- SrPd2InGa in P4/nmm: r²SCAN ε′(633 nm) -13, dielectric loss factor ε″ at 633 nm wavelength 9.7
- Ba3Ru2Sn7 in Cmmm: r²SCAN ε′(633 nm) -1.7, dielectric loss factor ε″ at 633 nm wavelength 12
- Ba2PtSb2 in C2/m: r2SCAN+rVV10 ε′(633 nm) 4.5, dielectric loss factor ε″ at 633 nm wavelength 12
- La3SbPN in P21/m: r2SCAN+rVV10 ε′(633 nm) 9.3, dielectric loss factor ε″ at 633 nm wavelength 7.9
- Ca2Zn3Ga5 in P-4m2: r²SCAN ε′(633 nm) -2.1, dielectric loss factor ε″ at 633 nm wavelength 35
- SrPdBi in I41md: r2SCAN+rVV10 ε′(633 nm) -2.8, dielectric loss factor ε″ at 633 nm wavelength 13
- BaAg2Al2 in P4/nmm: r²SCAN ε′(633 nm) -11, dielectric loss factor ε″ at 633 nm wavelength 12
- ZrCoIrSn in F-43m: r²SCAN ε′(633 nm) 19, dielectric loss factor ε″ at 633 nm wavelength 15
- CaAg2Ge in Cm: r²SCAN ε′(633 nm) 0.13, dielectric loss factor ε″ at 633 nm wavelength 18
- Mg6PdGa in I4/mmm: r²SCAN ε′(633 nm) -28, dielectric loss factor ε″ at 633 nm wavelength 19
- YRhGa4Al in P4/mmm: r²SCAN ε′(633 nm) 0.17, dielectric loss factor ε″ at 633 nm wavelength 22
- PdAuSn2 in P-3m1: r²SCAN ε′(633 nm) -16, dielectric loss factor ε″ at 633 nm wavelength 21